triclinic KCdCo2Cl8 in P-1, No. 2; r2SCAN+U+rVV10; effective mass of electrons 14.00 m0